a-InGaZnO (In:Ga:Zn = 2:1:1), O atom (neighbours Ga at 1.84 Å (which has 4 O), In at 2.12 Å (4 O), In at 2.18 Å (5 O); 3.22 Å from the defect) at an O vacancy with one H 2.3 Å away (charge 0; as H on metal; the missing O was bonded to 4 In; the metals nearest to the vacant site are In at 1.9 Å, In at 2.3 Å, In at 2.6 Å, In at 2.8 Å and In at 3.5 Å)
functional: r2SCAN meta-GGA
remark: not checked against measurements; a learned potential made the glass; this form is never the stable one in HSE06
¹⁷O isotropic hyperfine coupling constant: -60.0 MHz
¹⁷O hyperfine tensor eigenvalue closest to zero: -50.3 MHz
intermediate-magnitude ¹⁷O A-tensor principal component: -50.5 MHz
principal value of A(¹⁷O) with the largest magnitude: -79.2 MHz

diffusion of the interstitial H along the Σ5 (210)[001] symmetric tilt grain boundary in diamond-cubic Si, charge 0
functional: DD-PBE0
remark: not checked against measurements
ΔE_m ([001]): 0.35 eV